Mn2ReFeB4 (manganese rhenium iron boride) (space group Pm) was studied in r²SCAN, where its density of electronic states g(E) within roughly 0.4 eV on either side of the Fermi level equals 0.390 states/eV per atom, its spin polarization near the Fermi level equals -13.80 %, its maximum phonon frequency at Γ (simulation cell) equals 768.3 cm^-1, its highest spin moment of any atom equals 2.829 μB and its mixing energy relative to Mn3FeB4 and Re3FeB4 in the Pm structure equals -27.99 meV/atom.